Compound  Space group  Theory  Cell volume per atom [Å^3/atom]
ZrTiO₄  I4₁/a  DFT-PBEsol  11